Calculated properties

Task: estimate the transition-state theory on rev-vdW-DF2//r2SCAN+rVV10 (no better than guessing on published processes) result for the initial uptake of MoO2Cl2 after the inhibitor (dimethylamino)trimethylsilane (100 Pa; a layer with a one-molecule gap in each cell wherever it stays) on TiN(111), with a full layer of NH in the places of the next N versus amorphous HfO2 with 6.7 OH per nm² (precursor pressure of 10 Pa) (remark: this method missed its lab check on sticking probabilities; first steps on ideal surfaces, not a film's selectivity; one patch of a glass that a learned potential made; the limits are for a further step that takes 1 s or no time; this approach missed its lab check on selectivity).
Answer: lower limit of log10 of the uptake rate on NH-covered TiN over that on HfO2 (250 °C) -6.5 and upper limit of log10 of the uptake rate on NH-covered TiN over that on HfO2 (250 °C) -3.3